First-principles data

Compound & System & Functional & Remark & Result \\
\hline
F-43m SiGe containing 3.7×10²⁰ cm⁻³ of P_Ge defects (1.56% of Ge sites) & ordered alloy phase, periodic dopants in the neutral charge state, undoped r2SCAN lattice vectors, spin-orbit effects omitted & TASK on r²SCAN geometries & the same calculation in HSE06 missed its lab check & computed bandgap shift upon doping, measured between the host-like band edges -0.029 eV \\
gas-phase electron-impact dissociative ionization e + ZrOCl$_2$ → ZrOCl⁺ + Cl + 2e & - & B2GP-PLYP-D3(BJ)//ωB97X-D3(BJ) & not checked against measurements & thermodynamic threshold (T = 0 K) 12.22 eV \\